Simulation summary

With RPBE//r2SCAN+rVV10, we obtain for the etch step *RuO + *F → RuOF(g) (the Ru is an adatom, and takes F from the terrace) on Ru(0001) with 4.0 F/nm² on the terrace (1.01 nm² slab cell) (remark: not checked against measurements; its electronic state is in doubt; the open-shell product is less sure) a ΔE_rxn including desorption of the products of 3.17 eV.
With RPBE//rev-vdW-DF2, we obtain for the reaction Mo(N(CH3)2)2* + H* → Mo(N(CH3)2)* + HN(CH3)2* on Mo(110) (remark: this method puts whole depositions too far uphill) a ΔE_rxn (species adsorbed separately) of 1.08 eV.